Computed values

r2SCAN+rVV10 run on Cu2ZnSnTe3S (space group Cm) finished: magnetic moment = 0.0 μB/atom
r2SCAN+D4 run on Nb3SeS3 (space group P63/m) finished: elongation of the equilibrium shape = 1.33, flatness of the equilibrium shape = 1, share of the equilibrium shape on its main form of face = 53 %, mean surface energy of the equilibrium shape = 0.89 J/m², formation energy of a 5 nm particle = -1.071 eV per atom, sphericity of the equilibrium shape = 0.93
r2SCAN run on FeAlSn (space group I4mm) finished: formation energy = 0.2 eV/atom
r2SCAN+U run on Mn5MgO8 (space group I-4m2, #119), element: O, face: (1 0 0) finished: energy of a vacancy of O in a face = 1.98 eV
r2SCAN+rVV10 run on ZnBe3Te4 (space group I-42m) finished: volume = 24 Å³/atom
HSE06 run on AgMnF4 (space group P21/c) (remark: the magnetic order is undecided) finished: magnetic moment = 0.7 μB/atom
r2SCAN+rVV10 run on Bi2SrO4 (space group C2/m, #12) finished: density = 7.59 g/cm³, energy above competing phases = -23 meV/atom, cohesive energy = 4.51 eV/atom [experimental value: density 7.392 g/cm³ (from XRD lattice parameters)]
r2SCAN run on Ag2SiP2 (space group I-42d), (110) surface (remark: perhaps lowered by a distortion) finished: surface energy = 0.2 J/m2
r2SCAN run on W3Ru5B2 (space group P4/mbm) finished: formation energy = -0.1 eV/atom
r2SCAN run on FeZr6Te2 (space group P-62m, #189) finished: shear modulus = 60 GPa, Young's modulus = 154 GPa
r2SCAN+rVV10 run on Al2Y4N (space group I4/mmm, #139) finished: shear modulus = 28 GPa, Young's modulus = 74 GPa
r2SCAN run on Gd2AgIn3 (space group Pmm2), (013) surface finished: surface energy = 1.0 J/m2